Calculated properties

rev-vdW-DF2 gives SiCl4 adsorbate on Ni/Si-terminated NiSi(111) with a preadsorbed Me-amd density of 1.9 nm⁻² (1.54 nm² cell, Me-amd: N,N'-dimethylacetamidinate) (remark: this method missed its lab check on clean surfaces; the search may have missed a lower arrangement of the layer; the clean surface's cell may differ in width) an E_ads − E_ads(clean surface), positive if weaker of -0.12 eV.
r²SCAN+rVV10 predicts that the layered Ruddlesden-Popper perovskite Ca5Hf4O13 (stress-free, space group Cmc21, the ideal Ruddlesden-Popper cell's axes a ≤ b) has an a of 3.992 angstrom, a unit cell parameter b of 3.992 angstrom, a unit-cell edge length c of 35.630 angstrom and a V_cell/Z of 283.73 Å³.
r²SCAN+rVV10 on rev-vdW-DF2 geometries predicts that an ordered monolayer of the carboxylic acid C12H22O2 (R-COOH → RCOO* + H*, R = undec-10-enyl, H* on a surface anion) on clean wurtzite ZnO(10-10) slab (4.47 molecules per nm², 3 per cell) (remark: not checked against measurements) has a grafting energy per molecule from the vapour onto the ungrafted surface (favourable when negative) of -2.94 eV.
HSE06 on r²SCAN geometries gives an O atom (bonded to 1 In and 3 Zn; 3.45 Å from the defect) at an O vacancy (charge 0; the missing O was bonded to 1 In and 3 Zn; nearest metals In at 1.7 Å, Zn at 1.8 Å, Zn at 2.1 Å, Zn at 2.5 Å and In at 3.3 Å) in amorphous In-Zn oxide (In:Zn = 1:3) (remark: such values missed their lab check; a learned potential made the glass; it may ionize in a larger cell) a ¹⁷O quadrupole coupling C_Q (eQV_zz/h) of 2.29 MHz.
DFT (r2SCAN) gives the (Al_Si–C_Si) defect complex in 3C-SiC (F-43m, no. 216) (in its lowest form at each charge) (remark: not checked against measurements) a min eig(Pij), elastic dipole tensor, q = +1, EF − E_VBM = 0 (positive for expansion) of -6.9 eV, an intermediate principal component of the defect elastic dipole in charge state +1, Fermi energy at the valence-band maximum, positive for a defect that expands the host of -5.5 eV and a P_max(q = +1, EF = E_VBM), largest eigenvalue of the elastic dipole tensor (positive = expansion) of 0.2 eV.
r²SCAN+rVV10 gives a 3-atom Ag cluster on W(110), with half a layer of O in threefold hollows (2×1) (lowest flat-lying form) a minimum Ag-Ag interatomic distance in the cluster of 2.78 angstrom, a shortest distance to a surface W atom of 2.79 angstrom, a net Bader charge of the cluster of -0.14 e, a Σm_Hirshfeld over the cluster atoms (spin only) of 0.0 μB and an adhesion energy of the cluster to the support, without cluster relaxation energy (positive = attractive) of 5.47 eV.
HSE06 on r²SCAN geometries predicts that an O atom (bonded to 2 In and 2 Ga; 3.85 Å from the defect) at interstitial H (charge +1; as a hydroxyl; nearest metals Ga at 2.4 Å, Ga at 2.5 Å, In at 2.6 Å, Ga at 2.9 Å and In at 3.3 Å) in amorphous In-Ga oxide (In:Ga = 1:2) (remark: such values missed their lab check; a learned potential made the glass; includes a lasting rearrangement of the glass) has a ¹⁷O quadrupole coupling C_Q (eQV_zz/h) of -2.45 MHz.
RPBE on r²SCAN+rVV10 geometries predicts that a shorted capacitor of tetragonal (P4mm) BaTiO3 (001) on SrO-ended SrRuO3(001) and under Ir(001) (17 cation planes thick, ending in TiO2, cubic perovskite SrRuO3 and fcc Ir strained to fit the film, abrupt single-domain model, polarized away from the top interface) (remark: not checked against measurements; sensitive to spin; a band edge is near the Fermi level in r2SCAN+rVV10, so carriers may spill into the film) has an out-of-plane E-field in the film (negative if depolarizing) of -0.9 MV/cm.
LAK with a full core hole on r²SCAN geometries predicts that an O atom (of a hydroxyl; neighbours Zn at 2.12 Å (which has 4 O), Zn at 2.13 Å (4 O), In at 2.21 Å (6 O); H at 0.996 Å; 1.0 Å from the defect) at interstitial H (charge +1; as a hydroxyl; nearest metals Zn at 2.5 Å, In at 2.6 Å, Zn at 2.6 Å, In at 2.8 Å and In at 3.0 Å) in InGaZnO4 (amorphous, low density, 4.75 g/cm³) (1 eV broadening, energy scale calibrated to ZnO's measured peak) (remark: not checked against measurements; a learned potential made the glass) has a σ_peak (O K-edge absorption, 1st of 2 peaks) of 1.40 Mb and a cross section at the 2nd of 2 maxima in the O K-edge NEXAFS of 0.75 Mb.
hybrid DFT (HSE06) predicts that the (P_Si–P_Si) defect complex in sinoite (Si2N2O) (in its lowest form at each charge) (remark: the pair may not be bound; not checked against measurements) has a (+2/0) charge transition level above the VBM at -1.5% hydrostatic volume change of 3.382 eV, a (+2/0) charge transition level above the VBM at +1.5% hydrostatic volume change of 3.206 eV, a thermodynamic transition level ε(+2/0) relative to the valence band maximum under -2% biaxial strain in the (001) plane of 3.586 eV, a thermodynamic transition level ε(+2/0) relative to the valence band maximum under +2% biaxial strain in the (001) plane of 3.052 eV, an ε(+2/0) − E_VBM under [100] uniaxial stress at -1% strain of 3.319 eV and an ε(+2/0) − E_VBM under [100] uniaxial stress at +1% strain of 3.257 eV.
ωB97M-V/SMD//B3LYP-D4 predicts that aqueous Hf-O scission with OH⁻ as the etching species (Hf(OH)F2-OHf(OH)3 cluster for HfO2) (3 further explicit waters, etchant at 1 mol/L, hydrolysis) (remark: this method missed its lab check; the metal has fewer neighbors than in many solids, so may react far more easily than its film; the metal may hold too few waters; ωB97M-V's barriers on metals are below measured ones; forms with a further bridge, which can be much lower, were left out) has a gas-phase ΔEel part of the activation Gibbs energy at 25 °C of 58.6 kJ/mol, a ΔΔG‡_solv (continuum model, 25 °C) of 0.7 kJ/mol, a ZPE part of the Gibbs barrier (25 °C) of 2.6 kJ/mol, a thermal enthalpy contribution to ΔG‡ at 25 °C of -2.5 kJ/mol and an entropy term (-TΔS) of the free energy barrier at 25 °C of 5.5 kJ/mol.
DFT (r2SCAN) gives (Na, B)-codoped w-ZnO with Na on 4.17% and B on 4.17% of cation sites (stress-free, one quasi-random Zn44Na2B2O48 cell, uniform polarization reversal through the layered hexagonal structure) (remark: not checked against measurements) an activation barrier for ferroelectric switching of 132.1 meV per formula unit, a relative energy of the reversed state (initial state = 0, dopants not redistributed) of 0.1 meV per formula unit and a ferroelectric polarization Ps along c, half of the total reversal 2P_s of 86.8 μC cm⁻².
DFT (r2SCAN) predicts that Lu on Hf's site next to a vacancy of O in monoclinic HfO2 (P21/c) (on the O site with 3 Hf neighbours at a mean 2.08 Å, net spin 0 μB at charge +1 and 1 μB at charge 0, in a metastable form at charge 0) (remark: such energies were too low in their lab check) has a vertical emission energy for radiative capture of an electron by the defect in charge state +1 of 0.19 eV and a vertical photoionization energy for electron emission from charge state 0 of 2.66 eV.
HSE06 on r²SCAN geometries gives an O atom (bonded to 1 In and 2 Ga; 3.14 Å from the defect) at an O vacancy (charge 0; the missing O was bonded to 2 Ga and 1 Zn; nearest metals Zn at 1.3 Å, Ga at 1.5 Å, Ga at 2.9 Å, Ga at 3.2 Å and Ga at 3.3 Å) in a-InGaZnO (In:Ga:Zn = 1:4:1) (remark: such values missed their lab check; a learned potential made the glass; the sign means little, as η is near 1) a ¹⁷O quadrupole coupling C_Q (eQV_zz/h) of 3.86 MHz.
DFT (r2SCAN) predicts that an O atom (bonded to 2 In and 2 Ga; 3.91 Å from the defect) at an O vacancy (charge +2; the missing O was bonded to 4 In; nearest metals In at 2.3 Å, In at 2.3 Å, In at 2.5 Å, In at 2.7 Å and Ga at 3.8 Å) in a-InGaO (In:Ga = 2:1) (remark: such values missed their lab check; a learned potential made the glass) has a ¹⁷O quadrupole coupling C_Q (eQV_zz/h) of -3.40 MHz and an electric field gradient asymmetry parameter of 0.86.
a mean-field microkinetic model on optB88-vdW//rev-vdW-DF2 (worse than guessing on published processes) predicts that thermal Ir ALD on Ir(211) using (MeCp)Ir(CHD) followed by O3 (doses: 10 Pa for 2 s then 100 Pa for 10 s, with 5 s purges, chd: 1,3-cyclohexadiene) (remark: this model missed its lab check; every site acts as a step edge in the model; the precursor already loosens a ligand as it lands; the model has no sink for the precursor's carbon, so any that stays limits growth; crowding rests on a rough rule; saturation is unsure, as dense layers rebuild the surface; unlimited, CVD-like growth from an endless supply of gas, with solid C favoured; the outcome rests on a by-product's vapour pressure, which is very unsure) has a net Ir atom uptake per ALD cycle at 400 °C of 210 atoms/nm².
RPBE gives a near-interface Si dangling bond (two O and one Ge back-bonds) at SiO2/Ge(001) (1.1 Å into the amorphous SiO2 from interface 2, total charge 0, reaction: Si• + H2 → Si-H + H) (remark: one path at one site in one model; the bonds that change differ from those named; the released atom ends up bonded, not free; an end point may not be fully relaxed; the path dips below its start; the same calculation in HSE06 missed its lab check) a relative energy of the initial state (zero: separated neutral dangling bond and H2 gas molecule) of -0.31 eV.
HSE06 on r²SCAN geometries gives an additional iridium atom in the amorphous HfAl2O5 matrix (Fermi level at mid-gap) (remark: not checked against measurements; a learned potential made the glass) a charge state with the lowest formation energy of 1 e.
r²SCAN+rVV10 predicts that a gain peak (mostly the symmetric C-H stretch of CH3 bonded to Si) in the infrared difference spectrum (after less before, reacting groups only, field normal to the surface, 20 cm-1 line width) of the step N-H* + SiMe3(NMe2) → N-SiMe3* + HNMe2 on silicon (100)-(2×1) surface with one NH2 group and one hydrogen atom per dimer and the groups lined up on one side of the row (1.2 nm² cell) (remark: not checked against measurements; the product may have lower forms) has an integrated absorption intensity A gained per cell, as for one IR line of equal height of 2.7 km/mol.
r²SCAN+rVV10 on r²SCAN geometries gives an additional magnesium atom in the amorphous CaMgSi2O6 matrix (charge +2, mean over cells) (remark: not checked against measurements; a learned potential made the glass; a lower path may be missing) an energy barrier to migrate 10 Å from the most stable site of 2.29 eV.
RPBE predicts that Pt (Fm-3m) (in shear on (110) along [1-10], other stresses relaxed) (remark: sensitive to the electronic smearing; past the first instability in r2SCAN) has a shear stress (true) at 7% applied shear strain of 2.36 GPa, a shear stress (true) at 10.5% applied shear strain of 2.86 GPa, a shear stress (true) at 14% applied shear strain of 3.17 GPa, a shear stress (true) at 17.5% applied shear strain of 3.48 GPa, a shear stress (true) at 19.2% applied shear strain of 3.63 GPa and a shear stress (true) at 20.1% applied shear strain of 3.68 GPa.
r²SCAN on r²SCAN+rVV10 geometries gives a Ga atom (in C2H6GaO; bonded to O and C, and to 2 O of the surface) of the adsorbed product of the step O-GaEt2* + H2O → O-GaEt(OH)* + C2H6 (earlier: GaEt3 binds at O-H and loses Et as C2H6) on hydroxylated bixbyite In2O3(111), with 3.4 bridging OH per nm² (coverage 0.56 per nm²) (remark: the product may have lower forms) a ground-state q_Bader(Ga) of 1.65 e, a Bader charge of Ga with the core hole (hole charge included) of 2.00 e and a Bader electrons gained by the adsorbate upon core-hole creation (overestimates the charge transfer) of 0.30.
DFT (r2SCAN) predicts that the Re_Ga defect in CuAu-ordered GaAlAs2 (P-4m2, no. 115) (an ordered alloy) (remark: the spin is unsure) has an on-site magnetic moment of Re in the -1 charge state, integrated over the PAW sphere of 0.47 μB.
DFT (r2SCAN) predicts that Rh2Si (Pnma, no. 62) (Co2Si-type structure, axes b < a < c, in tension along [010], other stresses relaxed) (remark: past the first instability in r2SCAN) has a tensile Cauchy stress σ at a strain of 20% of 19.5 GPa.